crystal	symmetry	case	theory	formation energy from the elements [eV per atom]	observed
ThCuAsO	P4/nmm	-	r²SCAN	-2.11	-
CaSnGeF6	Pmn21	-	PBE	-2.76	-
Eu2SiO4	C2221	-	r²SCAN	-3.17	-
Cs2BiTaO6	Fm-3m	-	HSE06	-1.63	-
perovskite NaNiF3	-	-	r2SCAN+rVV10	-2.60	-
ZnMn4S5	I-4m2	-	r2SCAN+rVV10	-1.07	-
PbEuSe2	P4/mmm	-	r²SCAN	-1.50	-
Hf2Sn3Ta2O12	R3m	-	r2SCAN+rVV10	-2.71	-
UNiSi	Pnma	-	r²SCAN	-0.54	-
CoFe2SiN4	Pmn21	-	r²SCAN	-0.39	-
Li2Ba2Ir2O9	P-3m1	-	r²SCAN	-1.73	-
GdAlO3 perovskite	-	-	HSE06	-3.40	formation enthalpy -1785 kJ/mol, or -3.7001 eV/atom (perovskite, 298 K)
TmPtGe2	Immm	-	r²SCAN	-0.90	-
La9Hg3N4	P4/mmm	non-spin-polarized	r²SCAN	-0.91	-
VNF	P42/m	-	PBE	-1.57	-
Co2MnCrO6(OH)2	P1	-	r²SCAN	-1.57	-
V2MoO6	P42/mnm	-	r²SCAN	-2.45	-
Cs2NaAuF6	I4/mmm	-	r2SCAN+rVV10	-2.37	-
Cd3Sb2	P42/nmc	-	r2SCAN+rVV10	-0.04	Cd3Sb2 (phase not stated): formation enthalpy -4 kcal/mol
CaRuSiO5	C2/c	-	r²SCAN	-2.46	-
RaBa2Cl6	I4/mmm	-	r2SCAN0	-3.00	-
W2FeCoSi2	Ama2	-	r²SCAN	-0.28	-
RbBiGeS4	P21/c	-	r2SCAN+rVV10	-0.77	-
Au2P3	C2/m	-	r²SCAN	-0.17	formation enthalpy -97.5 kJ/mol, or -0.202 eV/atom (298 K, relative to white phosphorus)